Simulation summary

formula & symmetry & case & theory & volume [Å³ per atom] \\
\hline
Al$_{2}$NP & P3m1 & -1.2% biaxial strain in the (10-10) plane & SCAN & 14.6 \\
NiCoFe & I4mm & - & MACE-MPA-0 (machine-learned potential) & 11.3 \\